Formula	System	Functional	Remark	⁶⁹Ga isotropic hyperfine coupling [MHz]	Dipolar hyperfine coupling T(⁶⁹Ga) (A∥ = A_iso + 2T) [MHz]
GaN	Zn_Ga-Zn_Ga complex, charge 0, spin 1, about Cs symmetry, nucleus: Ga with 4 N at 1.92 to 1.95 Å, 3.7 Å from the atom with the most spin, mean of 2 alike	DD-PBE0 on HSE06 geometries	probably depends on the cell's size; the isotropic part lacks core polarization	-22.9	0.58